{"compound": "Σ3 (111)[1-10] symmetric tilt grain boundary in fcc Rh", "system": "pulled along its normal at 0 K with the lateral lattice held, 12-site bicrystal 2.7 Å across at its narrowest with boundaries 13 Å apart", "method": "r²SCAN", "remark": "not checked against measurements; the perfect crystal has a lower magnetic state at its highest stress; too small to tell from the scatter between runs", "change in the ideal tensile strength from the perfect crystal's (that being pulled the same way in its smallest cell) [%]": -6.2}
{"compound": "Σ3 (111)[1-10] symmetric tilt grain boundary in bcc Mo", "system": "pulled along its normal at 0 K with the lateral lattice held, 30-site bicrystal 4.5 Å across at its narrowest with boundaries 14 Å apart", "method": "r²SCAN", "remark": "not checked against measurements", "change in the ideal tensile strength from the perfect crystal's (that being pulled the same way in its smallest cell) [%]": -15.8}